{"compound": "Ag2Br6CdNa2", "space_group": "C2/m, monoclinic", "method": "r2SCAN+rVV10", "E above hull [meV/atom]": 21, "cohesive energy Ec [eV/atom]": 2.79, "crystal density [g/cm3]": 4.93}